{"formula": "beta-gallium oxide", "case": "Ga_{i}-Al_{Ga} associate, charge +3, on the Ga site with 4 O at 1.84 to 1.87 Å, atom: O with 1 Al at 1.84 Å and 3 Ga at 1.85 to 2.16 Å, 1.7 Å from the defect", "xc": "PBEsol ΔSCF on r2SCAN geometries", "remark": "such values missed their lab check", "O 1s binding energy shift with respect to the corresponding site in the pristine bulk [eV]": 1.60, "ΔEB(O 1s) relative to the perfect-crystal O site average [eV]": 1.71}